SrZnBeO3 (Cc, #9), H_i defect | the study of a defect in DD-RSH-CAM (on r2SCAN's structures) | interstitial H donor level below the CBM (DD-RSH-CAM) 1.53 eV | defect acceptor level above the VBM (DD-RSH-CAM) 5.00 eV | distance of the deepest charge transition level from the closer band edge, calculated with DD-RSH-CAM 1.53 eV
CaAs2O6 (P-31m, #162), H_i defect | the study of a defect in DD-RSH-CAM (with r2SCAN+rVV10's lattice and size correction) | interstitial H donor level below the CBM (DD-RSH-CAM) 1.86 eV | defect acceptor level above the VBM (DD-RSH-CAM) 6.10 eV | distance of the deepest charge transition level from the closer band edge, calculated with DD-RSH-CAM 1.86 eV | H⁺ interstitial formation energy for EF at the top of the valence band (DD-RSH-CAM, chemical potential set by H2 gas) -3.92 eV
Li7Cd5GaGe3O16 (P1, #1), H_i defect | the study of a defect in DD-RSH-CAM (with r2SCAN's lattice and size correction) | interstitial H donor level below the CBM (DD-RSH-CAM) 0.09 eV | defect acceptor level above the VBM (DD-RSH-CAM) 4.95 eV | distance of the deepest charge transition level from the closer band edge, calculated with DD-RSH-CAM 0.09 eV | H⁺ interstitial formation energy for EF at the top of the valence band (DD-RSH-CAM, chemical potential set by H2 gas) -3.48 eV
cubic spinel Zn2GeO4, H_i defect | a hydrogen-like model (on r2SCAN's band mass) (remark: a hydrogen-like estimate) | interstitial H donor level below the CBM (DD-RSH-CAM) 0.03 eV | distance of the deepest charge transition level from the closer band edge, calculated with DD-RSH-CAM 0.03 eV
Na2CdGeO4 (Pc, #7), H_i defect | the study of a defect in DD-RSH-CAM (with r2SCAN's lattice and size correction) | interstitial H donor level below the CBM (DD-RSH-CAM) 0.79 eV | defect acceptor level above the VBM (DD-RSH-CAM) 5.37 eV | distance of the deepest charge transition level from the closer band edge, calculated with DD-RSH-CAM 0.79 eV | H⁺ interstitial formation energy for EF at the top of the valence band (DD-RSH-CAM, chemical potential set by H2 gas) -3.47 eV
BiIn2O2F5 (Pnma), interstitial H | the study of a defect in DD-RSH-CAM (on r2SCAN+rVV10's structures) | interstitial H donor level below the CBM (DD-RSH-CAM) 0.26 eV | defect acceptor level above the VBM (DD-RSH-CAM) 4.79 eV | distance of the deepest charge transition level from the closer band edge, calculated with DD-RSH-CAM 0.26 eV
Na2CdSiO4 (Pc), interstitial H | the study of a defect in DD-RSH-CAM (with r2SCAN's lattice and size correction) | interstitial H donor level below the CBM (DD-RSH-CAM) 1.34 eV | defect acceptor level above the VBM (DD-RSH-CAM) 5.29 eV | distance of the deepest charge transition level from the closer band edge, calculated with DD-RSH-CAM 1.34 eV | H⁺ interstitial formation energy for EF at the top of the valence band (DD-RSH-CAM, chemical potential set by H2 gas) -3.28 eV
Na2Sr2CaSnO6 (Fddd, #70), H_i defect | the study of a defect in DD-RSH-CAM (on r2SCAN's structures) | interstitial H donor level below the CBM (DD-RSH-CAM) 1.08 eV | defect acceptor level above the VBM (DD-RSH-CAM) 4.88 eV | distance of the deepest charge transition level from the closer band edge, calculated with DD-RSH-CAM 1.08 eV
wurtz-stannite Li2CdGeO4, H_i defect | the study of a defect in DD-RSH-CAM (with r2SCAN's lattice and size correction) | interstitial H donor level below the CBM (DD-RSH-CAM) 0.44 eV | defect acceptor level above the VBM (DD-RSH-CAM) 5.71 eV | distance of the deepest charge transition level from the closer band edge, calculated with DD-RSH-CAM 0.44 eV | H⁺ interstitial formation energy for EF at the top of the valence band (DD-RSH-CAM, chemical potential set by H2 gas) -3.49 eV
ScGaO3 (Pnma, #62), H_i defect | the study of a defect in DD-RSH-CAM (on r2SCAN+rVV10's structures) | interstitial H donor level below the CBM (DD-RSH-CAM) 1.21 eV | defect acceptor level above the VBM (DD-RSH-CAM) 5.67 eV | distance of the deepest charge transition level from the closer band edge, calculated with DD-RSH-CAM 1.21 eV
SrBiTaO4F2 (Pc, #7), H_i defect | the study of a defect in DD-RSH-CAM (with r2SCAN+rVV10's lattice and size correction) | interstitial H donor level below the CBM (DD-RSH-CAM) 1.47 eV | defect acceptor level above the VBM (DD-RSH-CAM) 4.87 eV | distance of the deepest charge transition level from the closer band edge, calculated with DD-RSH-CAM 1.47 eV | H⁺ interstitial formation energy for EF at the top of the valence band (DD-RSH-CAM, chemical potential set by H2 gas) -3.41 eV
Mg4CdIn2Ga4O8(PO4)4 (C2/m, #12), H_i defect | the study of a defect in DD-RSH-CAM (with r2SCAN+rVV10's lattice and size correction) | interstitial H donor level below the CBM (DD-RSH-CAM) 0.77 eV | defect acceptor level above the VBM (DD-RSH-CAM) 5.92 eV | distance of the deepest charge transition level from the closer band edge, calculated with DD-RSH-CAM 0.77 eV | H⁺ interstitial formation energy for EF at the top of the valence band (DD-RSH-CAM, chemical potential set by H2 gas) -4.18 eV
SrCa2Sn2O7 (Cmc21), interstitial H | the study of a defect in DD-RSH-CAM (in r2SCAN+rVV10's lattice) | interstitial H donor level below the CBM (DD-RSH-CAM) 0.51 eV | defect acceptor level above the VBM (DD-RSH-CAM) 5.28 eV | distance of the deepest charge transition level from the closer band edge, calculated with DD-RSH-CAM 0.51 eV | H⁺ interstitial formation energy for EF at the top of the valence band (DD-RSH-CAM, chemical potential set by H2 gas) -3.32 eV
InAlO3 (C2/m, #12), H_i defect | the study of a defect in DD-RSH-CAM (with r2SCAN's lattice and size correction) | interstitial H donor level below the CBM (DD-RSH-CAM) 0.20 eV | defect acceptor level above the VBM (DD-RSH-CAM) 5.85 eV | distance of the deepest charge transition level from the closer band edge, calculated with DD-RSH-CAM 0.20 eV | H⁺ interstitial formation energy for EF at the top of the valence band (DD-RSH-CAM, chemical potential set by H2 gas) -3.73 eV
ScIn5GaAl5O18 (Cm), interstitial H | the study of a defect in DD-RSH-CAM (with r2SCAN's lattice and size correction) | interstitial H donor level below the CBM (DD-RSH-CAM) 0.44 eV | defect acceptor level above the VBM (DD-RSH-CAM) 5.73 eV | distance of the deepest charge transition level from the closer band edge, calculated with DD-RSH-CAM 0.44 eV | H⁺ interstitial formation energy for EF at the top of the valence band (DD-RSH-CAM, chemical potential set by H2 gas) -3.77 eV
NaSrBO3 (P2_1/c, #14), H_i defect | the study of a defect in DD-RSH-CAM (on r2SCAN's structures) | interstitial H donor level below the CBM (DD-RSH-CAM) 2.95 eV | defect acceptor level above the VBM (DD-RSH-CAM) 5.04 eV | distance of the deepest charge transition level from the closer band edge, calculated with DD-RSH-CAM 2.95 eV
NaHgAs7O18 (R3m, #160), H_i defect | the study of a defect in DD-RSH-CAM (with r2SCAN+rVV10's lattice and size correction) | interstitial H donor level below the CBM (DD-RSH-CAM) 1.31 eV | defect acceptor level above the VBM (DD-RSH-CAM) 3.97 eV | distance of the deepest charge transition level from the closer band edge, calculated with DD-RSH-CAM 1.31 eV | H⁺ interstitial formation energy for EF at the top of the valence band (DD-RSH-CAM, chemical potential set by H2 gas) -2.46 eV